Compound	Space group	Case	Theory	Remark	Result
cubic Y₂O₃	Ia3̄	Al substituting for Y (Al(Y)), charge +1, C1 but nearly C2 symmetry, local vibrational mode: the only one, mainly a stretch of O-Al	RPBE at r2SCAN's lattice	its lab check passed, but had no case like this; may lie within the host's longitudinal optical band	vibrational frequency in the harmonic approximation 614 1/cm
a-SiO₂ surface at a coverage of 4.1 OH/nm²	-	band of the antisymmetric C-H stretch of CH2 bonded to C and N (one mode per cell) at the reacting site after the step O-H* + (O)2Hf(NEtMe)2* → (O)3Hf(NEtMe)* + HNEtMe (earlier: Hf(NEtMe)4 binds at O-H and loses NEtMe as HNEtMe, then the grafted group loses NEtMe as HNEtMe to another O-H), 1.5 nm² cell	rev-vdW-DF2	such values missed their lab check in r2SCAN+rVV10; one small patch, and a learned potential made the glass; the product may have lower forms	vibrational frequency in the harmonic approximation 2947 1/cm
wurtzite GaN	-	N-N pair (Nᵢ–Nᵢ), charge 0, C1 symmetry, local vibrational mode: the highest of 7 found about its light atoms, shared by the defect's N and N	r2SCAN	-	vibrational frequency in the harmonic approximation 1555 1/cm; harmonic vibrational wavenumber after double ¹⁴N → ¹⁵N substitution of the defect's two N atoms 1503 1/cm
pristine Ru(0001) slab	-	gain peak (mostly the C-C stretch of CH bonded to two C and Ru; the highest in wavenumber of 3 such) in the infrared difference spectrum (after less before, reacting groups only, field normal to the surface, 20 cm-1 line width) of the step RuCp2 → C10H9Ru* + H* (RuCp2 dissociates at a C-H bond of a ring), 1.0 nm² cell	r2SCAN+rVV10	such values missed their lab check in r2SCAN+rVV10; the product may have lower forms	vibrational frequency in the harmonic approximation 1306 1/cm
zinc-blende GaAs	F-43m	B on Ga's site next to interstitial H, charge -1, C3v symmetry, local vibrational mode: the 2nd highest of 4, a bend or wag of H across its bond to B, 2-fold degenerate	HSE06 at r2SCAN's lattice	-	harmonic vibrational frequency (64-site supercell, single k-point) 1014 1/cm
ferroelectric orthorhombic HfO₂	-	Si substituting for Hf (Si(Hf)), charge -1, C1 symmetry, local vibrational mode: the only one, mainly a stretch of O-Si	r2SCAN	its lab check passed, but had no case like this; may lie within the host's longitudinal optical band	vibrational frequency in the harmonic approximation 828 1/cm; harmonic frequency with the defect's ²⁸Si replaced by ³⁰Si 823 1/cm; harmonic vibrational frequency with ¹⁸O substituted for ¹⁶O at an O site 1.68 Å from the defect Si atom 801 1/cm
4H-SiC	-	O-Be pair (Oᵢ–Be(Si)), 4H polytype, charge -1, Cs symmetry, local vibrational mode: the 2nd highest of 4, mostly of atoms other than the defect's O and Be	PBEsol at r2SCAN's lattice	-	vibrational frequency in the harmonic approximation 1000 1/cm
hexagonal La₂O₃	P3̄m1	Si substituting for La (Si(La)), charge -1, Cs symmetry, local vibrational mode: the highest of 2, mainly a stretch of O-Si	RPBE at r2SCAN's lattice	its lab check passed, but had no case like this; the structure may be metastable in r2SCAN	vibrational frequency in the harmonic approximation 642 1/cm
a-InGaZnO₄ surface at a coverage of 6.9 OH/nm²	-	band of the Hf-O stretch of O bonded to Hf and two Zn (mixed with the symmetric Zn-O stretch of O bonded to Hf and two Zn; one mode per cell) at the reacting site before the step O-H* + O-HfCl3* → (O)2HfCl2* + HCl (earlier: HfCl4 binds at O-H and loses Cl as HCl), 1.2 nm² cell	PBEsol	such values missed their lab check in r2SCAN+rVV10; one small patch, and a learned potential made the glass	vibrational frequency in the harmonic approximation 701 1/cm
zincblende GaP	-	Si-O pair (Si(Ga)–O(P)), charge 0, Cs symmetry, local vibrational mode: the highest of 6, shared by the defect's Si and O	HSE06 at r2SCAN's lattice	-	harmonic vibrational frequency (64-site supercell, single k-point) 900 1/cm
hydroxylated α-Al₂O₃(0001) (15.3 bridging OH/nm²)	-	band of the bend of OH bonded to two Al and Hf (the lower in wavenumber of 2 such; 2 modes per cell) at the reacting site before the step O-H* + O-Hf(OH)3* → (O)2Hf(OH)2* + H2O (earlier: HfCl4 binds at O-H and loses Cl as HCl, then H2O replaces the grafted group's Cl with OH, releasing HCl (three times)), 1.4 nm² cell	rev-vdW-DF2	such values missed their lab check in r2SCAN+rVV10; less sure, as it couples to atoms that were held	intensity-weighted average harmonic wavenumber 837 1/cm
pristine Mo(110) slab	-	band of the skeletal bend at O bonded to C and two Mo (mixed with the Mo-O stretch of O bonded to C and two Mo; one mode per cell) at the reacting site after the step OMe* → H2C=O* + H* (earlier: OMe is adsorbed alone), 1.1 nm² cell	r2SCAN+rVV10	such values missed their lab check in r2SCAN+rVV10; the product may have lower forms	vibrational frequency in the harmonic approximation 345 1/cm; harmonic vibrational frequency upon H-to-D isotopic substitution 318 1/cm